PBEsol gives Y4AlGaN6 (space group #12) (remark: doubtful: the cell and its end members may not have kept one structure) an energy of mixing ΔE_mix (reference states: Y2AlN3 and Y2GaN3, both in space group Immm) of -7.120 meV/atom.